Calculated properties

At the r2SCAN level, tetragonal LaOCl (P4/nmm) (at 600 K) shows a median mean free path of heat carriers of 5.5 nm, a median group velocity v_g of the heat carriers of 2.5 km/s and a thermal-conductivity-weighted median phonon lifetime of 2.6 ps.